Computed values

Compound; Case; Functional; Remark; Result
dissociation of adsorbed CH2NH into adsorbed CH2 and NH on the Al-terminated Al3Ti(110) surface; -; RPBE//rev-vdW-DF2; not checked against measurements; ΔEr (each adsorbed species calculated separately) -0.97 eV
reaction NH2* + NH* → NH3* + N* on Hf/N-terminated HfN(100); -; optB88-vdW//rev-vdW-DF2; "not checked against measurements; the program warned about an electronic state"; ΔEr (each adsorbed species calculated separately) 1.45 eV
dissociation of adsorbed NH2NH into adsorbed NHNH and H on Ru(10-11); -; optB88-vdW//rev-vdW-DF2; not checked against measurements; ΔEr (each adsorbed species calculated separately) -0.64 eV
AlN(0001) surface terminated by NH2 on three quarters of the top Al and by NH3 on the remaining quarter; reaction N-H* + Ru(PhEt)(Et-chd) → N-Ru(PhEt)(Et-chd·H)* (Ru(PhEt)(Et-chd) = (1-ethyl-1,4-cyclohexadiene)(ethylbenzene)ruthenium), simulation cell cross-section 1.00 nm²; ωB97M-V//r2SCAN+rVV10; "not checked against measurements; includes a surface proton's move; the polar slab has an unscreened field"; ΔE_rxn (separated reactants → adsorbed products) 1.73 eV